1. Y₃SbSe₆ in Pm, no. 6: r2SCAN+D4 density 4.88 g cm⁻³, energy relative to the most stable decomposition products 36 meV atom⁻¹
2. NaY2C in P-3m1: r²SCAN density 3.34 g cm⁻³, energy relative to the most stable decomposition products 37 meV atom⁻¹, energy of cohesion 4.51 eV per atom, DOS(EF) 0.53 per eV per atom
3. RbNaAu₂O₄ in Cmmm, no. 65: HSE calculated minimum direct energy gap 3.50 eV
4. YCoC₂ in Cc, no. 9: GGA-PBE ΔHf -0.36 eV per atom
5. Ni₇In₂Si₈O₂₆ in P1, no. 1, compare: mixture: RPBE against the same mixture ΔE_RPBE vs. competing-phase mixture 54 meV atom⁻¹
6. BaAl₂GeSe₆ in P1, no. 1: HSEsol magnetic moment per atom 0.00 μB/atom
7. BiNiF₆ in R3̄, no. 148: r2SCAN+U maximum local moment m_max 1.65 μ_B, magnetic polarization J 0.11 T, magnitude of the spin polarization at the Fermi level 62 %, E(lowest non-FM order) − E(FM) 25.2 meV per magnetic atom
8. Th₃Be₂Ge₂C in R3̄m, no. 166: r²SCAN average volume per atom 19.5 Å3/atom